| formula | symmetry | system | theory | result |
|---|---|---|---|---|
| Cr1 Mn1 V4 (110) | P4/mmm | 6.1 Å thin film | r²SCAN | density of states within about 0.2 eV of the Fermi energy 1.329 states/eV per atom |
| Ca1 Co4 In6 (001) | I$\bar{4}$2m | 9.5 Å thin film | vdW-DF-C09 | density of states within about 0.2 eV of the Fermi energy 1.194 states/eV per atom; maximum spin magnetic moment on a single atom 1.082 μB |
| Cu3 Ni6 Sb1 Sn2 (10$\bar{1}$0) | P$\bar{3}$m1 | 10.8 Å thin film | optPBE-vdW | density of states within about 0.2 eV of the Fermi energy 0.634 states/eV per atom |
| Pd1 V5 (110) | C2/m | 11.4 Å thin film | GGA-PBEsol | density of states within about 0.2 eV of the Fermi energy 0.995 states/eV per atom |
| Al1 Pd2 | I4/mmm | - | r2SCAN+rVV10 | density of states within about 0.2 eV of the Fermi energy 0.346 states/eV per atom; avg. Fermi velocity v$_F$ 7.486 10⁵ m/s |
| CuSn2 | Fm-3m | (311) surface, 9.6 Å film | BEEF-vdW | density of states within about 0.2 eV of the Fermi energy 0.444 states/eV per atom |
| Ca1 F6 W1 (001) | Fm$\bar{3}$m | 12.6 Å thin film | r²SCAN | density of states within about 0.2 eV of the Fermi energy 1.622 states/eV per atom |
| AgSn4Se5 | I4/m | (110) surface, 19.6 Å film | BEEF-vdW | density of states within about 0.2 eV of the Fermi energy 0.344 states/eV per atom |
| Co3 Cu3 Ta2 (010) | Cm | 9.0 Å thin film | r²SCAN | density of states within about 0.2 eV of the Fermi energy 0.835 states/eV per atom |
| Bi1 La2 S1 (11$\bar{2}$0) | R$\bar{3}$m | 10.9 Å thin film | r2SCAN+SOC | density of states within about 0.2 eV of the Fermi energy 0.455 states/eV per atom |
| Re4 Si2 Y1 (001) | P4$_2$/mnm | 4.1 Å thin film | SG4 | density of states within about 0.2 eV of the Fermi energy 0.799 states/eV per atom |
| Co3 Fe1 Ga2 (110) | P4/mmm | 4.0 Å thin film | HSE06 | density of states within about 0.2 eV of the Fermi energy 0.247 states/eV per atom; spin polarisation of the electronic states near the Fermi level 4.36 %; maximum spin magnetic moment on a single atom 3.303 μB |